DFT results

We ran r2SCAN+rVV10 on Mg-doped, O-deficient tetragonal Hf0.5Zr0.5O2 (P42/nmc) with Mg on 3.12% of cation sites and compensating vacancies on 1.56% of O sites (on a (001) polar-phase template at -2% epitaxial strain, in its own energetically favored orientation, one Zr16Hf15MgO63 quasirandom configuration) (remark: not checked against measurements) and found that its average high-frequency dielectric constant ε∞ is 4.87.